Computed values

According to HISS, Si on Hf's site near the interface of monoclinic HfO2(001) on amorphous SiO2 (1.3 Å into the monoclinic HfO2 layer from interface 1, 7-fold coordinated by O) (remark: one site in one model; the same calculation in HSE06 missed its lab check) has a trap level E_t(0/-2) above E_V of monoclinic HfO2 of 5.86 eV.